Computed values

RPBE run on cubic diamond (carbon) (remark: of the electrons alone, at long wavelengths) finished: refractive index n = 2.43, double refraction = 0.000 [lab value: refractive index = 2.4 (diamond, visible); C (graphite, P63/mmc): size of the birefringence = 0.5 (single crystal)]
HSE06 with spin-orbit coupling run on LaCuOTe (space group P4/nmm), on the r2SCAN structure finished: theoretical smallest direct band-gap energy Eg,dir = 1.98 eV [lab value: band gap = 2.3 eV (ZrCuSiAs type, direct)]